Simulation summary

At the PBEsol ΔSCF on r2SCAN+rVV10 geometries level, a surface Hf atom (bonded to 4 F and 4 O; 2.2 Å below the adsorbate-free surface's top heavy atom) beside intact adsorbed ZnEt2 on fluorinated monoclinic HfO2(-111), with 18.3 F per nm² (coverage 0.76 per nm²) (remark: its lab check passed, but had no case like this; the surface is metastable, as it has a lower form; its calibration, in a metal, may not carry over; a bond of the surface opens; less sure, as electrons probably drifted into a level that the hole pulls down; less sure for a transition metal in a compound) shows a Hf 4f7/2 core-level binding energy (CLBE, from the surface's pre-adsorption vacuum level, aligned to one measured peak) of 24.21 eV.